Computed values

When wurtzite GaN with Sc on 16.7% of the cation sites, with the dopants confined to every second basal plane (stress-free, Ga40Sc8N48 cell, lowest unconstrained path found for polarization reversal in 48 formula units) is calculated with r2SCAN (remark: not checked against measurements), the ΔE_sw (switching barrier) is 96.7 meV per formula unit.